DFT results

r2SCAN+rVV10 run on RhRuSc2 [Fm-3m] finished: calculated density = 7.53 g cm⁻³, energy relative to competing phases = -4 meV/atom, atomisation energy per atom = 6.08 eV/atom, density of states at the Fermi level = 0.46 per eV per atom
r²SCAN run on DyNiRh [Imma] finished: calculated density = 11.13 g cm⁻³, energy relative to competing phases = 17 meV/atom, density of states at the Fermi level = 0.92 per eV per atom
r²SCAN run on Sc3Se2Te2 [C2/m] finished: calculated density = 5.11 g cm⁻³, energy relative to competing phases = 19 meV/atom, atomisation energy per atom = 4.79 eV/atom, density of states at the Fermi level = 0.33 per eV per atom
r2SCAN+rVV10 run on AlIn3P4 [I-42m] finished: calculated density = 4.27 g cm⁻³, energy relative to competing phases = 2 meV/atom, atomisation energy per atom = 3.68 eV/atom
r²SCAN run on Pt2PdSi [Pnma] finished: calculated density = 14.79 g cm⁻³, energy relative to competing phases = 36 meV/atom, atomisation energy per atom = 5.60 eV/atom, density of states at the Fermi level = 0.24 per eV per atom
r2SCAN+rVV10 run on BiPd3 [Pmma] finished: calculated density = 12.90 g cm⁻³, energy relative to competing phases = -5 meV/atom, atomisation energy per atom = 4.23 eV/atom, density of states at the Fermi level = 0.43 per eV per atom
r²SCAN run on AlIn7Sb8 [F-43m] finished: calculated density = 5.44 g cm⁻³, energy relative to competing phases = 8 meV/atom, atomisation energy per atom = 2.79 eV/atom
r2SCAN+rVV10 run on BrZr [R-3m] finished: calculated density = 5.66 g cm⁻³, energy relative to competing phases = -45 meV/atom, atomisation energy per atom = 4.91 eV/atom, density of states at the Fermi level = 0.16 per eV per atom
r2SCAN+U run on Li4Mn3Ti5O16 [P21] finished: calculated density = 3.84 g cm⁻³, energy relative to competing phases = 5 meV/atom
r2SCAN+rVV10 run on In2Se3 [P-3m1] finished: calculated density = 5.99 g cm⁻³, energy relative to competing phases = 20 meV/atom, atomisation energy per atom = 3.33 eV/atom; vs observed: In2Se3 (P63/mmc): density = 5.67 g/cm³; In2Se3 (phase not stated): cohesive energy = 3.05 eV per atom (heats of formation)
optB86b-vdW run on Mo2ReS6 [Cm], ISPIN = 1 finished: calculated density = 5.99 g cm⁻³, density of states at the Fermi level = 0.539 per eV per atom
r2SCAN+rVV10 run on AlAsGaP [I212121] finished: calculated density = 3.93 g cm⁻³, energy relative to competing phases = 20 meV/atom, atomisation energy per atom = 3.91 eV/atom